Formula  Symmetry  Case  Functional  Density of states within about 0.2 eV of the Fermi energy [states/eV per atom]
GaIn$_2$Te$_4$  P3m1  -  r2SCAN+D3(BJ)  0.477
BaSrZr2Se6  P-6m2  on the lattice of BaSrZr2S6  PBE+rVV10L  0.263